DFT results

Calculations on SrSiO3 in Pm-3m with HSE yield a calculated VBM–CBM gap of 4.64 eV.
Calculations on SnRu in P2_13 with BEEF-vdW (remark: doubtful: the gap is so narrow that the bands may be crossed or inverted) yield a calculated VBM–CBM gap of 0.06 eV.
Calculations on AuFrSe in Cmcm with PBE0 yield a calculated VBM–CBM gap of 2.82 eV.
With HSE, we obtain for ordered SrHgP0.5As0.5 in P-6m2 a calculated VBM–CBM gap of 0.00 eV.